Computed values

According to DFT (PBEsol), CsRb3Cl4 in Pm-3m, No. 221 has a maximum phonon frequency at Γ (simulation cell) of 139.2 cm^-1 and an energy of mixing ΔE_mix (reference states: CsCl and RbCl, both in space group Fm-3m) of 9.209 meV atom⁻¹.

According to PET-OMat-S (machine-learned potential), Hf2GeSi3N8 in Cm, No. 8 has a maximum phonon frequency at Γ (simulation cell) of 986.6 cm^-1.

At the r2SCAN meta-GGA level, rocksalt ScAs shows a maximum phonon frequency at Γ (simulation cell) of 242.8 cm^-1.

At the SevenNet-0 (machine-learned potential) level, Ga2Al2AsP3 in Fmm2 shows a maximum phonon frequency at Γ (simulation cell) of 384.8 cm^-1 and an energy of mixing ΔE_mix (reference states: GaAlP2 and GaAlAs2, both in space group P-4m2) of -3.723 meV atom⁻¹.

According to DFT (PBEsol), Ga2AlP3 in I-4m2, No. 119 has a maximum phonon frequency at Γ (simulation cell) of 444.7 cm^-1.

According to DFT (PBEsol), fluorite-type MgF2 has a maximum phonon frequency at Γ (simulation cell) of 472.4 cm^-1.

According to DFT (PBE), HfTiZr2O8 in C222, No. 21 has a maximum phonon frequency at Γ (simulation cell) of 792.1 cm^-1.

At the SevenNet-l3i5+D3(BJ) (machine-learned potential) level, CaPbHf2O6 in I-42m, No. 121 shows a maximum phonon frequency at Γ (simulation cell) of 792.5 cm^-1.